At the ωB97M-V//ωB97X-D3(BJ) level, the gas-phase insertion Si(CH3)3(N(CH3)2) + SiCl2 → CH3N(CH3)Si(CH3)2SiCl2CH3 shows an Eckart tunnelling factor κ at 100 °C for the highest TS of 1.1, an Eckart tunnelling factor κ at 200 °C for the highest TS of 1, an Eckart tunnelling factor κ at 300 °C for the highest TS of 1 and an Eckart tunnelling factor κ at 400 °C for the highest TS of 1.
According to ωB97M-V//ωB97X-D3(BJ), the gas-phase reaction Ru(tmm)(CO)2 + Si(CH3)(OSiH3)3 → Ru(Si(OSiH3)3)(CH3)(tmm)(CO)2 (second reactant: a molecular model of a methyl; surface modeled: a low-k organosilicate; tmm: trimethylenemethane) has an Eckart tunnelling factor κ at 100 °C for the highest TS of 1, an Eckart tunnelling factor κ at 200 °C for the highest TS of 1, an Eckart tunnelling factor κ at 300 °C for the highest TS of 1 and an Eckart tunnelling factor κ at 400 °C for the highest TS of 1.
According to ωB97M-V//ωB97X-D3(BJ), the vapor-phase ligand metathesis of WCl$_{6}$ with AlI$_{3}$ giving WCl$_{5}$I and AlClI$_{2}$ has an Eckart tunnelling factor κ at 100 °C for the highest TS of 1, an Eckart tunnelling factor κ at 200 °C for the highest TS of 1, an Eckart tunnelling factor κ at 300 °C for the highest TS of 1 and an Eckart tunnelling factor κ at 400 °C for the highest TS of 1.
At the ωB97M-V//ωB97X-D3(BJ) level, the vapor-phase ligand metathesis of BCl$_{3}$ with AlI$_{3}$ giving BCl$_{2}$I and AlClI$_{2}$ shows an Eckart tunnelling factor κ at 100 °C for the highest TS of 1, an Eckart tunnelling factor κ at 200 °C for the highest TS of 1, an Eckart tunnelling factor κ at 300 °C for the highest TS of 1 and an Eckart tunnelling factor κ at 400 °C for the highest TS of 1.
According to ωB97M-V//ωB97X-D3(BJ), the gas-phase reaction HfCl4 + SiF(OH)(OSiH3)2 → Hf(OSiF(OSiH3)2)Cl3 + HCl (second reactant: a molecular model of a silanol beside a fluoride; surface modeled: silica) (remark: another of the model's groups binds in the highest saddle, which may lie too low) has an Eckart tunnelling factor κ at 100 °C for the highest TS of 1, an Eckart tunnelling factor κ at 200 °C for the highest TS of 1, an Eckart tunnelling factor κ at 300 °C for the highest TS of 1 and an Eckart tunnelling factor κ at 400 °C for the highest TS of 1.
At the ωB97M-V//ωB97X-D3(BJ) level, the gas-phase reaction Ru(cyclo[CHCHCHCHN])(EtCp) + Si(OH)4 → Ru(cyclo[CHCHCHCHN])(OSi(OH)3) + EtCpH (second reactant: a molecular model of a silanol, in a model with no Si-H; surface modeled: silica; EtCpH: 1-ethylcyclopentadiene) shows an Eckart tunnelling factor κ at 100 °C for the highest TS of 1, an Eckart tunnelling factor κ at 200 °C for the highest TS of 1, an Eckart tunnelling factor κ at 300 °C for the highest TS of 1 and an Eckart tunnelling factor κ at 400 °C for the highest TS of 1.
At the ωB97M-V//ωB97X-D3(BJ) level, the homogeneous gas reaction PtCl2(CO)2 + SiCl3 → PtCl(CO)2 + SiCl4 (abstraction route) shows an Eckart tunnelling factor κ at 100 °C for the highest TS of 1, an Eckart tunnelling factor κ at 200 °C for the highest TS of 1, an Eckart tunnelling factor κ at 300 °C for the highest TS of 1 and an Eckart tunnelling factor κ at 400 °C for the highest TS of 1.
According to ωB97M-V//ωB97X-D3(BJ), the gas-phase oxidative addition Ir(EtCp) + CH3OH → IrH(CH3O)(EtCp) has an Eckart tunneling coefficient of the highest-lying TS along the singlet reaction path at 100 °C of 1, an Eckart tunneling coefficient of the highest-lying TS along the singlet reaction path at 200 °C of 1, an Eckart tunneling coefficient of the highest-lying TS along the singlet reaction path at 300 °C of 1 and an Eckart tunneling coefficient of the highest-lying TS along the singlet reaction path at 400 °C of 1.
According to ωB97M-V//ωB97X-D3(BJ), the gas-phase ligand exchange Cu(acac)2 + AlH3 → CuH(acac) + AlH2(acac) (acac: acetylacetonate) has an Eckart tunnelling factor κ at 100 °C for the highest TS of 1, an Eckart tunnelling factor κ at 200 °C for the highest TS of 1, an Eckart tunnelling factor κ at 300 °C for the highest TS of 1 and an Eckart tunnelling factor κ at 400 °C for the highest TS of 1.
At the ωB97M-V//ωB97X-D3(BJ) level, the gas-phase reaction CH3C(O)OH + cyclo[OSiH2OSiH2OSiH2OSiH2] → CH3C(O)OSiH2OSiH2OSiH2OSiH2OH (second reactant: a molecular model of a siloxane ring of four Si; surface modeled: silica) shows an Eckart tunnelling factor κ at 100 °C for the highest TS of 1, an Eckart tunnelling factor κ at 200 °C for the highest TS of 1, an Eckart tunnelling factor κ at 300 °C for the highest TS of 1 and an Eckart tunnelling factor κ at 400 °C for the highest TS of 1.
At the ωB97M-V//ωB97X-D3(BJ) level, the homogeneous gas reaction in which TiI4 and Al(CH3)3 swap ligands to yield Ti(CH3)I3 and Al(CH3)2I shows an Eckart tunnelling factor κ at 100 °C for the highest TS of 1, an Eckart tunnelling factor κ at 200 °C for the highest TS of 1, an Eckart tunnelling factor κ at 300 °C for the highest TS of 1 and an Eckart tunnelling factor κ at 400 °C for the highest TS of 1.
According to ωB97M-V//ωB97X-D3(BJ), the gas-phase silylation Ni(CH2CHCH2)Cp + SiH4 → Ni(SiH3)Cp + CH3CHCH2 has an Eckart tunneling coefficient of the highest-lying TS along the singlet reaction path at 100 °C of 1.5, an Eckart tunneling coefficient of the highest-lying TS along the singlet reaction path at 200 °C of 1.3, an Eckart tunneling coefficient of the highest-lying TS along the singlet reaction path at 300 °C of 1.2 and an Eckart tunneling coefficient of the highest-lying TS along the singlet reaction path at 400 °C of 1.1.
At the ωB97M-V//ωB97X-D3(BJ) level, the gas-phase silylation reaction InCl$_{3}$ + Si$_{2}$H$_{6}$ → In(SiH$_{3}$)Cl$_{2}$ + SiH$_{3}$Cl shows an Eckart tunnelling factor κ at 100 °C for the highest TS of 1, an Eckart tunnelling factor κ at 200 °C for the highest TS of 1, an Eckart tunnelling factor κ at 300 °C for the highest TS of 1 and an Eckart tunnelling factor κ at 400 °C for the highest TS of 1.
At the ωB97M-V//ωB97X-D3(BJ) level, the gas-phase silylation reaction SnCl$_{4}$ + SiHCl$_{3}$ → Sn(SiCl$_{3}$)Cl$_{3}$ + HCl shows an Eckart tunnelling factor κ at 100 °C for the highest TS of 3, an Eckart tunnelling factor κ at 200 °C for the highest TS of 1.9, an Eckart tunnelling factor κ at 300 °C for the highest TS of 1.5 and an Eckart tunnelling factor κ at 400 °C for the highest TS of 1.3.
According to ωB97M-V//ωB97X-D3(BJ), the gas-phase silylation Si(CH3)3(N(CH3)2) + SiH4 → CH3Si(CH3)2SiH3 + HN(CH3)2 has an Eckart tunnelling factor κ at 100 °C for the highest TS of 1, an Eckart tunnelling factor κ at 200 °C for the highest TS of 1, an Eckart tunnelling factor κ at 300 °C for the highest TS of 1 and an Eckart tunnelling factor κ at 400 °C for the highest TS of 1.
At the ωB97M-V//ωB97X-D3(BJ) level, the gas-phase silylation reaction SiH$_{2}$Cl$_{2}$ + Si$_{2}$H$_{6}$ → SiH$_{3}$SiH$_{2}$Cl + SiH$_{3}$Cl shows an Eckart tunnelling factor κ at 100 °C for the highest TS of 1, an Eckart tunnelling factor κ at 200 °C for the highest TS of 1, an Eckart tunnelling factor κ at 300 °C for the highest TS of 1 and an Eckart tunnelling factor κ at 400 °C for the highest TS of 1.
According to ωB97M-V//ωB97X-D3(BJ), the gas-phase reaction Si(CH3)3(N(CH3)2) + SiH(OSiH3)3 → SiH(CH3)3 + Si(OSiH3)3(N(CH3)2) (second reactant: a molecular model of a hydride; surface modeled: silica) has an Eckart tunnelling factor κ at 100 °C for the highest TS of 1, an Eckart tunnelling factor κ at 200 °C for the highest TS of 1, an Eckart tunnelling factor κ at 300 °C for the highest TS of 1 and an Eckart tunnelling factor κ at 400 °C for the highest TS of 1.
At the ωB97M-V//ωB97X-D3(BJ) level, the gas-phase reaction SiCl(CH3)3 + C6H5OH → Si(CH3)3(OC6H5) + HCl (second reactant: a molecular model of a phenolic hydroxyl; surface modeled: an oxidised carbon mask, or a resist) shows an Eckart tunnelling factor κ at 100 °C for the highest TS of 1, an Eckart tunnelling factor κ at 200 °C for the highest TS of 1, an Eckart tunnelling factor κ at 300 °C for the highest TS of 1 and an Eckart tunnelling factor κ at 400 °C for the highest TS of 1.
At the ωB97M-V//ωB97X-D3(BJ) level, the gas-phase reaction Hf(N(CH3)2)4 + cyclo[CH2SiH2CH2SiH2] → Hf(CH2SiH2CH2SiH2N(CH3)2)(N(CH3)2)3 (second reactant: a molecular model of a carbosilane ring of two Si; surface modeled: a low-k organosilicate) (remark: another of the model's groups binds in the highest saddle, which may lie too low) shows an Eckart tunnelling factor κ at 100 °C for the highest TS of 1, an Eckart tunnelling factor κ at 200 °C for the highest TS of 1, an Eckart tunnelling factor κ at 300 °C for the highest TS of 1 and an Eckart tunnelling factor κ at 400 °C for the highest TS of 1.
At the ωB97M-V//ωB97X-D3(BJ) level, the gas-phase abstraction SiH(N(CH3)2)3 + H → Si(N(CH3)2)3 + H2 shows an Eckart tunnelling factor κ at 100 °C for the highest TS of 1.7, an Eckart tunnelling factor κ at 200 °C for the highest TS of 1.4, an Eckart tunnelling factor κ at 300 °C for the highest TS of 1.3 and an Eckart tunnelling factor κ at 400 °C for the highest TS of 1.2.
At the ωB97M-V//ωB97X-D3(BJ) level, the gas-phase abstraction Ir(EtCp)(chd) + OH → Ir(cyclo[C(CH2CH2)CHCHCHCH])(chd) + H2O (chd: 1,3-cyclohexadiene) shows an Eckart tunnelling factor κ at 100 °C for the highest TS of 1, an Eckart tunnelling factor κ at 200 °C for the highest TS of 1, an Eckart tunnelling factor κ at 300 °C for the highest TS of 1 and an Eckart tunnelling factor κ at 400 °C for the highest TS of 1.
According to ωB97M-V//ωB97X-D3(BJ), the gas-phase reaction C6H5NH2 + SiH(NH2)3 → H2 + Si(NH2)3(NHC6H5) (second reactant: a molecular model of a hydride on nitride; surface modeled: silicon nitride) has an Eckart tunnelling factor κ at 100 °C for the highest TS of 4.2, an Eckart tunnelling factor κ at 200 °C for the highest TS of 2.2, an Eckart tunnelling factor κ at 300 °C for the highest TS of 1.7 and an Eckart tunnelling factor κ at 400 °C for the highest TS of 1.4.
According to ωB97M-V//ωB97X-D3(BJ), the gas-phase reaction Si(CH3)3(N(CH3)2) + Si(O)(OSiH3)3 → Si(CH2)(CH3)2(N(CH3)2) + Si(OH)(OSiH3)3 (second reactant: a molecular model of a non-bridging oxygen, which is an Si-O radical; surface modeled: silica) has an Eckart tunnelling factor κ at 100 °C for the highest TS of 1, an Eckart tunnelling factor κ at 200 °C for the highest TS of 1, an Eckart tunnelling factor κ at 300 °C for the highest TS of 1 and an Eckart tunnelling factor κ at 400 °C for the highest TS of 1.
According to ωB97M-V//ωB97X-D3(BJ), the gas-phase reaction NbCl$_{5}$ + HI → NbCl$_{4}$I + HCl has an Eckart tunnelling factor κ at 100 °C for the highest TS of 1.3, an Eckart tunnelling factor κ at 200 °C for the highest TS of 1.2, an Eckart tunnelling factor κ at 300 °C for the highest TS of 1.1 and an Eckart tunnelling factor κ at 400 °C for the highest TS of 1.1.